Calculated properties

hybrid DFT (HSE06) run on Ca₃S₂SrTe₂ [Cmmm] (remark: doubtful: it includes the strain energy of another functional's geometry) finished: SrCa₃S₄–SrCa₃Te₄ mixing energy (Cmmm endmembers as reference) = 101.0 meV atom⁻¹